adsorbate-free Cu(111), one impact of a neutral 25 eV F atom, normal incidence, impact parameters 0.71 Å and 1.90 Å to two topmost Cu atoms, T = 0 K | r2SCAN molecular dynamics (remark: not checked against measurements; one trajectory, not a mean) | number of the slab's bonds left broken: 0.00
bare TiN(100), one impact of a neutral 25 eV Xe atom, incident along the normal, aimed at a point 0.1 Å from the highest Ti atom, on a line that passes 0.10 Å from Ti 0.2 Å below the top and 0.10 Å from N 2.2 Å below the top, slab at 0 K | r2SCAN molecular dynamics (remark: not checked against measurements; one trajectory, not a mean) | number of the slab's bonds left broken: 0.00